Computed values

HgGa4As4Se in #8, temperature: 300, grain: 20
functional: Boltzmann equation in r2SCAN
average lattice thermal conductivity at 300 K from the Boltzmann transport equation with r2SCAN: 3.94 W/m·K
300 K lattice thermal conductivity (LTC) in the lowest-κ direction from r2SCAN Boltzmann transport calculations: 2.98 W/m·K
ratio of κL in the most conductive direction to that in the least conductive at 300 K (Boltzmann transport, r²SCAN): 1.76
average phonon broadening relative to mode frequency at 300 K from the BTE with the r2SCAN functional: 1.34 %
Wigner coherence term as a fraction of the total lattice thermal conductivity at 300 K (r2SCAN, Boltzmann transport): 2.94 %
r2SCAN orientationally averaged lattice thermal conductivity κ_lat for 20 nm grains at 300 K: 1.56 W/m·K

MgZnS2 in #33, temperature: 300, grain: 20
functional: Boltzmann equation in r2SCAN
average lattice thermal conductivity at 300 K from the Boltzmann transport equation with r2SCAN: 12.61 W/m·K
300 K lattice thermal conductivity (LTC) in the lowest-κ direction from r2SCAN Boltzmann transport calculations: 11.72 W/m·K
ratio of κL in the most conductive direction to that in the least conductive at 300 K (Boltzmann transport, r²SCAN): 1.17
average phonon broadening relative to mode frequency at 300 K from the BTE with the r2SCAN functional: 1.04 %
Wigner coherence term as a fraction of the total lattice thermal conductivity at 300 K (r2SCAN, Boltzmann transport): 1.34 %
r2SCAN orientationally averaged lattice thermal conductivity κ_lat for 20 nm grains at 300 K: 2.87 W/m·K

Mg2GaSbO6 in #146, temperature: 300, grain: 20
functional: Boltzmann equation in r2SCAN
average lattice thermal conductivity at 300 K from the Boltzmann transport equation with r2SCAN: 10.96 W/m·K
300 K lattice thermal conductivity (LTC) in the lowest-κ direction from r2SCAN Boltzmann transport calculations: 10.30 W/m·K
ratio of κL in the most conductive direction to that in the least conductive at 300 K (Boltzmann transport, r²SCAN): 1.10
average phonon broadening relative to mode frequency at 300 K from the BTE with the r2SCAN functional: 1.41 %
Wigner coherence term as a fraction of the total lattice thermal conductivity at 300 K (r2SCAN, Boltzmann transport): 2.93 %
r2SCAN orientationally averaged lattice thermal conductivity κ_lat for 20 nm grains at 300 K: 3.63 W/m·K

ErBiO3 in Pnma, temperature: 300
functional: Boltzmann equation in r2SCAN
average lattice thermal conductivity at 300 K from the Boltzmann transport equation with r2SCAN: 4.84 W/m·K
κ_lat along the lowest-conductivity axis (T = 300 K, r²SCAN): 4.57 W/m·K
κph anisotropy (most conductive over least conductive direction) at T = 300 K in r2SCAN: 1.13
average frequency-normalised phonon broadening at 300 K at the r2SCAN level: 2.4 %
Wigner coherence term as a fraction of the total lattice thermal conductivity at 300 K (r2SCAN, Boltzmann transport): 7.54 %

HgZn2Te3 in Imm2, temperature: 300
functional: Boltzmann equation in r2SCAN
average lattice thermal conductivity at 300 K from the Boltzmann transport equation with r2SCAN: 2.19 W/m·K
300 K lattice thermal conductivity (LTC) in the lowest-κ direction from r2SCAN Boltzmann transport calculations: 1.92 W/m·K
ratio of κL in the most conductive direction to that in the least conductive at 300 K (Boltzmann transport, r²SCAN): 1.38
average frequency-normalised phonon broadening at 300 K at the r2SCAN level: 2.3 %

AgMg2GaSe4 in #31, temperature: 300
functional: Boltzmann equation in r2SCAN
average lattice thermal conductivity at 300 K from the Boltzmann transport equation with r2SCAN: 1.98 W/m·K
300 K lattice thermal conductivity (LTC) in the lowest-κ direction from r2SCAN Boltzmann transport calculations: 1.81 W/m·K
ratio of κL in the most conductive direction to that in the least conductive at 300 K (Boltzmann transport, r²SCAN): 1.17
average phonon broadening relative to mode frequency at 300 K from the BTE with the r2SCAN functional: 2.07 %
Wigner coherence term as a fraction of the total lattice thermal conductivity at 300 K (r2SCAN, Boltzmann transport): 5.91 %

Mg3ZnS4 in #31, temperature: 300, grain: 20
functional: Boltzmann equation in r2SCAN
average lattice thermal conductivity at 300 K from the Boltzmann transport equation with r2SCAN: 13.82 W/m·K
300 K lattice thermal conductivity (LTC) in the lowest-κ direction from r2SCAN Boltzmann transport calculations: 12.77 W/m·K
ratio of κL in the most conductive direction to that in the least conductive at 300 K (Boltzmann transport, r²SCAN): 1.13
average phonon broadening relative to mode frequency at 300 K from the BTE with the r2SCAN functional: 0.80 %
Wigner coherence term as a fraction of the total lattice thermal conductivity at 300 K (r2SCAN, Boltzmann transport): 1.40 %
r2SCAN orientationally averaged lattice thermal conductivity κ_lat for 20 nm grains at 300 K: 3.83 W/m·K

AgInTeSe in #9, temperature: 300
functional: Boltzmann equation in r2SCAN+rVV10
average lattice thermal conductivity at 300 K from the Boltzmann transport equation with r2SCAN: 0.93 W/m·K
300 K lattice thermal conductivity (LTC) in the lowest-κ direction from r2SCAN Boltzmann transport calculations: 0.87 W/m·K
ratio of κL in the most conductive direction to that in the least conductive at 300 K (Boltzmann transport, r²SCAN): 1.20
average phonon broadening relative to mode frequency at 300 K from the BTE with the r2SCAN functional: 6.74 %
Wigner coherence term as a fraction of the total lattice thermal conductivity at 300 K (r2SCAN, Boltzmann transport): 10.86 %

SiTeS in #55, temperature: 300
functional: Boltzmann equation in r2SCAN+rVV10
remark: relaxed again to a b axis 13% shorter than its try's
average lattice thermal conductivity at 300 K from the Boltzmann transport equation with r2SCAN: 2.33 W/m·K
κ_lat along the lowest-conductivity axis (T = 300 K, r²SCAN): 0.55 W/m·K
κph anisotropy (most conductive over least conductive direction) at T = 300 K in r2SCAN: 10.67
average frequency-normalised phonon broadening at 300 K at the r2SCAN level: 2.5 %
Wigner coherence term as a fraction of the total lattice thermal conductivity at 300 K (r2SCAN, Boltzmann transport): 3.57 %

CdGa4As4S in I-4, temperature: 300
functional: Boltzmann equation in r2SCAN+rVV10
average lattice thermal conductivity at 300 K from the Boltzmann transport equation with r2SCAN: 6.97 W/m·K
lattice thermal conductivity along the least conductive direction at 300 K (dispersion-corrected r2SCAN): 6.73 W/m·K
ratio of κL in the most conductive direction to that in the least conductive at 300 K (Boltzmann transport, r²SCAN): 1.05
average phonon broadening relative to mode frequency at 300 K from the BTE with the r2SCAN functional: 1.21 %
Wigner coherence term as a fraction of the total lattice thermal conductivity at 300 K (r2SCAN, Boltzmann transport): 1.97 %

Ca3SnF2 in Pnma, temperature: 300
functional: Boltzmann equation in r2SCAN
average lattice thermal conductivity at 300 K from the Boltzmann transport equation with r2SCAN: 2.02 W/m·K
300 K lattice thermal conductivity (LTC) in the lowest-κ direction from r2SCAN Boltzmann transport calculations: 1.22 W/m·K
ratio of κL in the most conductive direction to that in the least conductive at 300 K (Boltzmann transport, r²SCAN): 2.58
average phonon broadening relative to mode frequency at 300 K from the BTE with the r2SCAN functional: 2.19 %
Wigner coherence term as a fraction of the total lattice thermal conductivity at 300 K (r2SCAN, Boltzmann transport): 12.73 %

CdAl4Sb4S in I-4, temperature: 300
functional: Boltzmann equation in r2SCAN+rVV10
average lattice thermal conductivity at 300 K from the Boltzmann transport equation with r2SCAN: 6.60 W/m·K
300 K lattice thermal conductivity (LTC) in the lowest-κ direction from r2SCAN Boltzmann transport calculations: 5.77 W/m·K
ratio of κL in the most conductive direction to that in the least conductive at 300 K (Boltzmann transport, r²SCAN): 1.22
average phonon broadening relative to mode frequency at 300 K from the BTE with the r2SCAN functional: 0.91 %
Wigner coherence term as a fraction of the total lattice thermal conductivity at 300 K (r2SCAN, Boltzmann transport): 0.95 %